At the r²SCAN level, the (3 1 1) surface of R-niobium pentoxide shows a surface energy per unit area of 0.6 J m-2.
According to r²SCAN+U, Bi2CoMnO6 [C2/c] has a density of 8.74 g cm⁻³ and an E$_{compound}$ − E$_{competing}$ phases of 22 meV/atom.
According to Boltzmann equation in r²SCAN, FeSi-type osmium monosilicide has a fraction of the phonon thermal conductivity carried by interband tunneling at room temperature (r2SCAN BTE) of 0.46 %, a κ$_{L}$,max/κ$_{L}$,min at room temperature (r2SCAN, BTE) of 1.00, a lowest directional κ$_{L}$ at room temperature (r2SCAN, phonon BTE) of 18.08 W/(m·K), an average phonon linewidth-to-frequency ratio at room temperature from the Boltzmann transport equation with r2SCAN of 0.48 %, a lattice thermal conductivity (κ$_{xx}$ + κ$_{yy}$ + κ$_{zz}$)/3 at room temperature (r2SCAN, BTE) of 18.08 W/(m·K) and an isotropically averaged lattice contribution to the thermal conductivity for a crystallite size of 50 nm at room temperature (DFT, r2SCAN) of 8.5 W/(m·K).
At the r²SCAN level, SnGeO4 [I-4] shows an ε$_{∞}$ (r2SCAN) of 2.71.